Simulation summary

Formula	Symmetry	Method	Result	experimental value
GdIrPb	#189	r2SCAN	calculated density 13.79 g/cm3; formation energy ΔEcp relative to the most competing phases 29 meV/atom; energy of cohesion 5.29 eV atom⁻¹; D(EF) 0.60 per eV per atom	-
RaSrTi2O6	#36	r2SCAN	calculated density 6.19 g/cm3; energy of cohesion 6.29 eV atom⁻¹	-
TiOI	#59	r²SCAN+U+rVV10	calculated density 4.88 g/cm3; formation energy ΔEcp relative to the most competing phases 16 meV/atom	-
nickel chromate	#63	r²SCAN+U	calculated density 4.18 g/cm3	-
alpha-titanium tribromide	-	r²SCAN+rVV10	calculated density 4.26 g/cm3; formation energy ΔEcp relative to the most competing phases -77 meV/atom; energy of cohesion 3.78 eV atom⁻¹	density 4.24 g/cm³ (rhombohedral, X-ray diffraction); TiBr3 (phase not stated): cohesive energy 3.41 eV per atom (heats of formation)
Cs2CaMgF6	#225	PBE	calculated density 4.32 g/cm3; formation energy ΔEcp relative to the most competing phases 18 meV/atom; energy of cohesion 4.50 eV atom⁻¹	-
VOF3	P21/c	r²SCAN+rVV10	calculated density 3.25 g/cm3; formation energy ΔEcp relative to the most competing phases -48 meV/atom; energy of cohesion 4.98 eV atom⁻¹	VOF3 (phase not stated): density 2.459 g/cm³ (293 K, pycnometry)
Mn2Al3Si	#5	PBE	calculated density 4.73 g/cm3; formation energy ΔEcp relative to the most competing phases 58 meV/atom; energy of cohesion 4.04 eV atom⁻¹; D(EF) 0.65 per eV per atom	-
Ta5VS4	#39	r²SCAN+rVV10	calculated density 10.06 g/cm3; formation energy ΔEcp relative to the most competing phases 92 meV/atom; energy of cohesion 6.74 eV atom⁻¹; D(EF) 0.09 per eV per atom	-
SrLuScO4	#36	r2SCAN	calculated density 6.62 g/cm3; formation energy ΔEcp relative to the most competing phases 39 meV/atom; energy of cohesion 6.68 eV atom⁻¹	-
cobalt tetrafluoride	#87	r²SCAN+U	calculated density 3.56 g/cm3; formation energy ΔEcp relative to the most competing phases 65 meV/atom	-
ScNi4Al8	#139	r2SCAN	calculated density 4.60 g/cm3; formation energy ΔEcp relative to the most competing phases 8 meV/atom; energy of cohesion 4.56 eV atom⁻¹; D(EF) 0.34 per eV per atom	-